Calculated properties

We ran LDA on InB2P3 (P63/m) and found that its D(E) averaged from about 0.4 eV below to about 0.4 eV above E$_F$ is 0.154 states/eV per atom.
Experimentally, Nb2C (P-31m) has a = 5.417, c = 4.972 Å (hexagonal). Experimentally, Nb2C (Mo2C type, hexagonal, P63/mmc) has a density of 7.85 g/cm³ (calculated from the lattice). When beta-Nb$_2$C is calculated with r²SCAN, the lattice parameter along the a axis is 5.430 Å, the c-axis length is 4.946 Å, the mass per unit volume is 7.803 g/cm³, the average nearest-neighbor distance is 2.188 Å, the d$_{min}$(Nb–first shell) is 2.185 Å and the first-shell Nb bond distance (max.) is 2.209 Å.
When Mg$_3$Hg$_4$Se$_7$ (R3m) is calculated with r²SCAN+SOC (remark: doubtful: it includes the strain energy of another functional's geometry), the ΔE$_f$ is -0.78 eV atom⁻¹.
When RbLiH$_2$Br$_2$Cl$_2$ (C2) (uniaxial strain ∥ [010]: +2.4%) is calculated with LDA, the electron band mass is 0.39 mₑ.